Computed values

| compound | symmetry | system | method | computed width of the largest electronic gap close to E$_{F}$ [eV] | computed gap between the highest occupied and lowest unoccupied levels [eV] |
|---|---|---|---|---|---|
| Sn$_{2}$GeSi$_{5}$ | P-42m, No. 111 | point defect Ga$_\text{Ge}$, sublattice concentration 1/4 | DFT (r2SCAN) | 0.484 | 0.000 |